| Formula | Space group | Case | Theory | Remark | Result |
|---|---|---|---|---|---|
| Se₅Ta | Cmcm | - | HSE06+D3(BJ) | - | DOS within ~0.4 eV of E_F 0.252 states/eV per atom |
| Al₈CoCu₄Rh₃ | Imm2 | -0.75% (001) biaxial strain | r2SCAN meta-GGA | - | DOS within ~0.4 eV of E_F 0.116 states/eV per atom; strain-induced change in total energy 1.810 meV atom⁻¹; average in-plane stress (tensile positive) -2.956 GPa |
| CrN₆Zr₅ | C2/m | - | DFT-LDA | not the ground state | DOS within ~0.4 eV of E_F 0.415 states/eV per atom; spin polarization around the Fermi energy 16.58 %; largest atomic spin magnetic moment 2.263 Bohr magnetons |
| Co₂Ti₅ | C2/c | +1% axial strain in the [010] direction | HSE06 hybrid DFT | doubtful: the average over energy may be far from the value at the Fermi level itself, and can even change the other way | DOS within ~0.4 eV of E_F 0.419 states/eV per atom |
| CGe₅NbSi₅ | P3m1 | - | DFT (PBEsol) | - | DOS within ~0.4 eV of E_F 0.430 states/eV per atom |
| AlCoO₆Sr | P3̄1c | using the SrCoGaO₆ cell parameters | DFT (PBEsol) | doubtful: two programs disagree under PBEsol | DOS within ~0.4 eV of E_F 1.146 states/eV per atom; spin polarization around the Fermi energy -2.46 %; largest atomic spin magnetic moment 0.239 Bohr magnetons |
| Au₂InSb | P1̄ | - | optB88-vdW | - | DOS within ~0.4 eV of E_F 0.408 states/eV per atom |
| Sn4Zn2S3Se3 | C2/m | - | AM05 | - | DOS within ~0.4 eV of E_F 0.102 states/eV per atom |
| Ge₄Ir | P3₁21 | - | HISS | - | DOS within ~0.4 eV of E_F 0.135 states/eV per atom |
| TaMo3Se6Te2 | P3m1 | - | r2SCAN+D3(BJ) | - | DOS within ~0.4 eV of E_F 0.207 states/eV per atom; spin polarization around the Fermi energy -2.85 %; largest atomic spin magnetic moment 0.403 Bohr magnetons |
| Ag₂P₂Se₇ | C2/m | - | HSE06 hybrid DFT | - | DOS within ~0.4 eV of E_F 0.520 states/eV per atom |
| SeV₃ | I4̄2m | +4.5% strain along [001], no Poisson relaxation | SCAN+rVV10 | - | DOS within ~0.4 eV of E_F 0.847 states/eV per atom |